Calculated properties

* HfCo₃Al₂ (space group P-3m1), neutral v_{Co} (next to 4 Al and 4 Hf), 36-atom supercell: PBEsol+DMFT largest local d moment surviving at long times in the paramagnet 0.376 μB, max. instantaneous d moment 1.421 μB